Calculated properties

1. Nb-Cr-Fe compound Nb5Cr4Fe [#123], (1 1 0) surface plane, 8.6 Å slab: r2SCAN+rVV10 total magnetic moment per atom 0.65 μ_B/atom
2. ordered Cu2Zn0.5Cd0.5O4 [#216]: DFT-LDA total magnetic moment per atom 0.37 μ_B/atom